Simulation summary

* amorphous InGaZnO4, O atom (bonded to 2 In and 2 Zn; 3.98 Å from the defect) at an O vacancy (charge +2; the missing O was bonded to 2 In and 2 Zn; nearest metals Zn at 2.2 Å, In at 2.4 Å, In at 2.4 Å, Ga at 3.0 Å and Zn at 3.5 Å): LAK on r2SCAN geometries (remark: such values missed their lab check; a learned potential made the glass; includes a lasting rearrangement of the glass) quadrupole coupling C_Q of ¹⁷O -2.35 MHz
* Langmuir–Hinshelwood step Si2H6* + Cl* → SiH3SiH2* + HCl* on the (111) surface of Rh precovered with 4.0 Cl per nm², 1.01 nm² cell: RPBE//rev-vdW-DF2 (remark: an adsorbed state may be short-lived; a bond is so stretched that an adsorbate may be little more than its pieces; the path may rise further; only an estimate, as no saddle converged; further bonds break past the saddle; the top lies below the separated reactants or products) reverse activation barrier from the separately adsorbed products 1.74 eV
* surface reaction RuH(PF2)2(PF3)2_ads → RuH(PF2)(PF3)2_ads + PF2_ads over Ru(0001): harmonic transition-state theory on optB88-vdW//rev-vdW-DF2 (remark: the same calculation in rev-vdW-DF2 missed its lab check on barriers; the saddle has no imaginary mode on a rigid slab; the path may not begin at the reactant's pose) log10 of the backward rate constant in s⁻¹ (300 °C, per site at unit coverages) 9.7
* amorphous indium gallium zinc oxide with an atomic ratio of In:Ga:Zn = 3:1:1, O atom (bonded to 3 In and 1 Zn; 2.89 Å from the defect) at an O vacancy holding two H (charge +2; as one H on metal and a hydroxyl; the missing O was bonded to 3 In and 1 Ga; nearest metals Ga at 1.7 Å, In at 2.3 Å, In at 2.6 Å, In at 2.9 Å and In at 3.3 Å): r2SCAN (remark: such values missed their lab check; a learned potential made the glass) quadrupole coupling C_Q of ¹⁷O 2.12 MHz, field-gradient asymmetry η 0.11
* gas-phase formation of a rearranged OAc⁺ ion via e⁻ + Mo(OAc)2 → Mo(OAc) + OAc⁺ + 2e⁻: r2SCAN-D4//ωB97X-D3(BJ) (remark: not checked against measurements) thermochemical threshold energy at 0 K 13.11 eV
* single Ga-for-Ni substitution 4.2 Å under the mixed Al–Ni termination of NiAl(110): r2SCAN+rVV10 on rescaled rev-vdW-DF2 geometries (remark: the same calculation in rev-vdW-DF2 missed its lab check on pure metals) substitution energy (Ga taken from gaseous GaH3 minus 3/2 H2, Ni returned to ferromagnetic solid Ni) 0.36 eV
* one Sn atom on a free-standing 1H-MoSe2 monolayer with an Se tetravacancy, two adjacent sites vacant in both the top and bottom faces: rev-vdW-DF2 on r2SCAN+rVV10 geometries (remark: not checked against measurements; leaving the opening costs more) barrier to pass through the sheet from where it lands 1.35 eV
* single V adatom on a MoS2 monolayer: r2SCAN+rVV10 distance to the nearest S atom (at its lowest site) 2.29 Å, height above the clean surface's outermost atom (at its lowest site) 1.32 Å, Bader charge (at its lowest site) 1.05 e, magnitude of its Hirshfeld spin moment (at its lowest site) 3.13 μB
* elementary step CoH(PF3)* + * → CoH* + PF3* on Si-terminated CoSi2(111): harmonic transition-state theory on optB88-vdW//rev-vdW-DF2 (remark: the same calculation in rev-vdW-DF2 missed its lab check on barriers; the barrier may be too low, as DFT didn't follow the whole path) log10 of the forward rate constant in s⁻¹ (200 °C) -1.1, log10 of the forward rate constant in s⁻¹ (300 °C) 1.5, log10 of the forward rate constant in s⁻¹ (400 °C) 3.4, log10 of the backward rate constant in s⁻¹ (300 °C, per site at unit coverages) 6.4
* the second transition state in the aqueous cleavage of the Si-N bond of SiF-NH at a corner of the cage Si4(NH)6, whose other corners bear H (a cluster model of silicon nitride) by water (helped by H3PO4), 3 further explicit waters, etchant at 1 mol/L, associative path; at this point: H transfer: B3LYP-D4/C-PCM Si-N distance (bond to the leaving group) 1.736 Å, magnitude of the imaginary frequency 138 cm-1
* gaseous Ir(CO)4, name: tetracarbonyliridium: ωB97M-V//ωB97X-D3(BJ) C 2p share of the orbital emptied by vertical ionization 49 %, O 2p share of the orbital emptied by vertical ionization 23 %, Ir 5d share of the orbital emptied by vertical ionization 11 %, C 2s share of the orbital emptied by vertical ionization 7 %, share of the orbital emptied by vertical ionization that lies outside the free atoms' occupied shells 9 %, root-mean-square radius of the orbital emptied by vertical ionization 2.2 Å
* a-SiO2 functionalized with OH at 4.1 groups/nm², C atom (in C4H11O2Si; bonded to 3 H and C) of the adsorbed product of the step O-Si(nPr)(OMe)2* + H2O → O-Si(nPr)(OH)(OMe)* + MeOH (earlier: Si(nPr)(OMe)3 binds at O-H and loses OMe as MeOH), coverage 0.69 per nm²: HSE06 ΔSCF on r2SCAN+rVV10 geometries (remark: its lab check passed, but had no case like this; one small patch, and a learned potential made the glass; the surface is metastable, as it has a lower form; the product may have lower forms) core-level C 1s binding energy (from the vacuum level of the adsorbate-free surface, calibrated to one measured line) 289.80 eV
* alpha-Al2O3 [R-3c, no. 167], complex formed by a vacancy on the O sublattice and H in an interstitial position, charge 0, spin 1/2, about C1 symmetry, nucleus: O with 4 Al at 1.82 to 2.00 Å, 4.52 Å from the atom with the most spin: PBEsol on HSE06 geometries (remark: this charge is never the stable one) isotropic ¹⁷O hyperfine coupling a -42.5 MHz, axial ¹⁷O hyperfine coupling b (A∥ = a + 2b) -4.30 MHz, quadrupole coupling eQVzz/h of ¹⁷O 1.96 MHz, net spin on the atom (in its Voronoi cell) 0.030 electrons
* P42/nmc tetragonal Hf0.5Zr0.5O2 containing 18.8% germanium on the metal sites, stress-free, one quasi-random Hf13Zr13Ge6O64 cell: r2SCAN+rVV10 (remark: not checked against measurements; the tetragonal cell is distorted, and is tetragonal only on average) Hill bulk modulus 176 GPa, Hill shear modulus 54 GPa
* reaction YCl2(NCO)(g) → YCl2(g) + NCO(g): B2GP-PLYP-D3(BJ)//ωB97X-D3(BJ) (remark: not checked against measurements) bond dissociation energy at 0 K 5.38 eV
* amorphous HfO2 with 6.7 OH per 100 Å² of surface, reaction [C6H6N]* + MoO2Cl2 → Cl* + [C6H6N]MoO2Cl at a full inhibitor layer of aniline (bound by aniline + OH* → C6H6N* + H2O; 4.2 per nm²), 1.19 nm² cell: HSE06-D3(BJ)//r2SCAN+rVV10 (remark: not checked against measurements; in the adsorbed product the ligand only bridges to the surface; one patch of a glass that a learned potential made) reaction energy (from the separated reactants to the adsorbed products) 0.01 eV
* intermediate in the aqueous oxidation of the Ge-H bond of Ge(GeH3)F2-H (a cluster model of germanium) by H2O2, 3 further explicit waters, etchant at 1 mol/L, multistep oxidation; at this point: adduct: ωB97M-V/SMD//B3LYP-D4 Ge-H Wiberg bond order (bond to the leaving group) 0.91, intrinsic atomic orbital charge on the central Ge 1.08 e, intrinsic atomic orbital charge on the leaving H -0.10 e, Ge-O Wiberg bond order (new bond) 0.60
* Cu adatom on Al-terminated θ-CuAl2(211), ideal cut, lowest-energy termination: RPBE + transition-state theory with r2SCAN vibrations (remark: the same calculation in r2SCAN missed its lab check on pure metals' adatoms; a lower path may exist; this ideal face wouldn't be stable in equilibrium) log10 of the defect's own diffusion coefficient in cm²/s at 300 °C (along [-111]) -9.3
* B2 AlIr [Pm-3m, no. 221], r2SCAN structure: PBEsol product ρλ of resistivity and mean free path (constant mean free path) 22.8 ×10⁻¹⁶ Ω m²
* amorphous SiOₓ with x = 1.5 (modelled as Si44O66), one H2O molecule, at one cell's bottleneck, in a ring of 8 Si and 6 O atoms, centred 2.11 Å from the nearest atom of the undisturbed glass, closest contact H to O 1.64 Å, at the transition state: r2SCAN+rVV10 (remark: the glass is a bond-switching model) Bader charge of the molecule -0.02 e, longest bond length in the molecule 0.973 Å, largest displacement of an atom of the glass 0.48 Å, strain energy of the glass 0.55 eV
* a free-standing (010) film of 3 cation layers cut from polar orthorhombic (Pca21) Hf0.5Zr0.5O2, polar axis c, Hf and Zr in alternate planes, bare: r2SCAN+rVV10 (remark: not checked against measurements; it may have no barrier to the lower form; only metastable; the k-mesh can miss a band edge) ionisation energy (face with the higher vacuum level) 7.33 eV, ionisation energy (face with the lower vacuum level) 7.18 eV, electron affinity (face with the higher vacuum level) 3.69 eV, electron affinity (face with the lower vacuum level) 3.55 eV, theoretical band gap (counting any surface states) 3.63 eV
* In-Ga-O in the amorphous phase (In:Ga at. ratio 1:5), Ga atom (bonded to 4 O at 1.82 to 1.84 Å), defect-free, quenched sample 2: r2SCAN with semicore states (remark: such values missed their lab check; a learned potential made the glass) quadrupole coupling C_Q of ⁷¹Ga 13.6 MHz
* H-free amorphous silicon oxycarbide (9% C) with one extra Al atom, Fermi level at mid-gap: r2SCAN (remark: not checked against measurements; the glass is a bond-switching model) most stable charge state 1 e
* gas-phase dissociative ionization e⁻ + AlMe2Ph → AlMe2 + Ph⁺ + 2 e⁻: CCSD(T)//ωB97X-D3(BJ) (remark: not checked against measurements) thermochemical threshold energy at 0 K 12.32 eV